Calculated properties

According to r²SCAN, ordered CdSe0.25S0.75 [P-43m] has an energy of mixing from CdS and CdSe in the F-43m structure of 4.351 meV/atom.